* Ag5Al (No. 123), neutral Al antisite on the Ag site (site 3 of 3), 24-atom simulation cell, Ag-rich chemical potentials: DFT-r2SCAN defect formation enthalpy ΔH_f -0.09 eV